First-principles data

| crystal | symmetry | case | functional | remark | result |
|---|---|---|---|---|---|
| tetragonal NbAl3 | I4/mmm, #139 | D0₂₂ type, tensile loading along [100] superimposed on 2 GPa hydrostatic tension held fixed, remaining stresses relaxed, stress and strain referred to the hydrostatically stretched state | r2SCAN meta-GGA | - | strain enthalpy at 1% tensile strain 1.1 meV/atom; strain enthalpy at 2.5% tensile strain 6.7 meV/atom; strain enthalpy at 5% tensile strain 25.9 meV/atom; strain enthalpy at 7.5% tensile strain 56.5 meV/atom; strain enthalpy at 10% tensile strain 97.1 meV/atom; strain enthalpy at 12.5% tensile strain 145.7 meV/atom |
| RuSi | Pm-3m | under a constant hydrostatic pressure of 4 GPa, in shear on (110) along [001], other stresses relaxed, stress and strain counted from the hydrostatic state | r2SCAN meta-GGA | past the first instability in r2SCAN | enthalpy change on shearing to 35% strain at constant pressure 344.0 meV/atom |